Calculated properties

1. ordered BeSe0.75S0.25 in P-43m, -3% biaxial strain in the (111) plane, other dimensions held: GFN1-xTB (tight binding) softest optical mode frequency at q = 0 (negative if unstable) 168.4 cm-1
2. Pt5Fe in P-3m1: EAM (force field) softest optical mode frequency at q = 0 (negative if unstable) 37.26 cm-1
3. CuTi in R-3m: PET-OMat-S (machine-learned potential) softest optical mode frequency at q = 0 (negative if unstable) 102.1 cm-1
4. In3GaAs4 in R3m, +1.6% biaxial strain in the (0001) plane: GGA-PBEsol softest optical mode frequency at q = 0 (negative if unstable) 35.69 cm-1
5. InGaBN3 in P3m1: PET-OMAD-S (machine-learned potential) softest optical mode frequency at q = 0 (negative if unstable) 79.07 cm-1
6. Al3PN4 in P3m1: PET-MAD-S 1.6 (machine-learned potential) softest optical mode frequency at q = 0 (negative if unstable) -363.4 cm-1
7. cubic Laves phase Ru2Th: r²SCAN softest optical mode frequency at q = 0 (negative if unstable) 19.15 cm-1
8. ordered GaAs0.5Sb0.5 in P3m1, on the lattice of In2AsSb: GGA-PBEsol softest optical mode frequency at q = 0 (negative if unstable) 50.78 cm-1
9. CoMnB2 in P21/m: MACE-MPA-0 (machine-learned potential) (remark: not the ground state) softest optical mode frequency at q = 0 (negative if unstable) 169.0 cm-1
10. Sn3SSeTe in P3m1: PET-MAD-S 1.6 (machine-learned potential) softest optical mode frequency at q = 0 (negative if unstable) 43.55 cm-1
11. YScN2 in P4/mmm: GGA-PBEsol softest optical mode frequency at q = 0 (negative if unstable) -128.1 cm-1
12. ScLaP in I4/mmm: PET-OMAD-S (machine-learned potential) softest optical mode frequency at q = 0 (negative if unstable) 108.7 cm-1
13. ordered Si0.5Ge0.5 in Imm2, -2.25% biaxial strain in the (100) plane: GGA-PBE softest optical mode frequency at q = 0 (negative if unstable) 97.76 cm-1
14. O3-VNaS2, on the lattice of NaCrS2: PET-OMat-S (machine-learned potential) softest optical mode frequency at q = 0 (negative if unstable) 141.9 cm-1
15. beta-silicon nitride, +2.4% biaxial strain in the (0001) plane, other dimensions held: GGA-PBEsol softest optical mode frequency at q = 0 (negative if unstable) 186.4 cm-1
16. magnesium hafnate (MgHfO3) in Cmce: MACE-MPA-0 (machine-learned potential) softest optical mode frequency at q = 0 (negative if unstable) 95.63 cm-1
17. NiCo4Rh in P3m1: PET-OMat-S (machine-learned potential) softest optical mode frequency at q = 0 (negative if unstable) 71.37 cm-1
18. Ge2Si in I-4m2: GGA-PBEsol softest optical mode frequency at q = 0 (negative if unstable) 78.13 cm-1
19. CuAu-ordered In0.5Ga0.5Sb: PET-OMAD-S+D3(BJ) (machine-learned potential) softest optical mode frequency at q = 0 (negative if unstable) 39.93 cm-1
20. β1-trinickel silicide, -1% biaxial strain in the (001) plane: GGA-PBEsol softest optical mode frequency at q = 0 (negative if unstable) 208.7 cm-1
21. wurtzite gallium arsenide in P63mc, +2.4% uniaxial strain along [11-20]: Tersoff (force field) softest optical mode frequency at q = 0 (negative if unstable) 97.04 cm-1
22. Al2In3P2Sb3 in Imm2: PET-OMAD-S (machine-learned potential) softest optical mode frequency at q = 0 (negative if unstable) 32.25 cm-1
23. B2PN, nanosheet, +1.5% biaxial strain in its plane: r²SCAN softest optical mode frequency at q = 0 (negative if unstable) 137.6 cm-1
24. SrRbBr2I in P4/mmm: PBE+SOC softest optical mode frequency at q = 0 (negative if unstable) -37.20 cm-1